First-principles data

r2SCAN+rVV10 with HSE06 band edges run on CdAl₄Sb₄S (space group R3m), carbon replacing antimony, Wyckoff position 3a at (0, 0, 0.74), chemical potentials most favourable to the defect finished: formation energy (charge 0, Fermi level at VBM) = 2.69 eV, formation energy (charge -1, Fermi level at VBM) = 2.74 eV
r2SCAN with HSE06 band edges run on ZnAlPSe (space group R3m), Mg on Al's site, in the growth that favours it most (remark: further charges may be stable) finished: formation energy ΔEf with the Fermi level at the center of the bandgap = 0.69 eV
r²SCAN run on TmWO₄Cl (space group P1̄), (111) slab, Tm termination above O (remark: 4f levels left out) finished: theoretical band gap energy at the crystal face = 3.84 eV
r2SCAN with HSE06 band edges run on YSc₃Se₆ (space group P2₁/m), zirconium replacing scandium, 2e position (0.71, 0.25, 0.98), grown under conditions most conducive to this defect finished: formation energy ΔEf with the Fermi level at the center of the bandgap = -0.46 eV